First-principles data

| Compound | Symmetry | System | Functional | DOS within ~0.4 eV of EF [states/eV per atom] |
|---|---|---|---|---|
| LaCoGeN | P4/nmm, No. 129 | - | rev-vdW-DF2 | 0.485 |
| Mg₉Si₅ | P6₃/m, No. 176 | Au_Si defect (site 3 of 3), 1 in 10 | TM | 0.245 |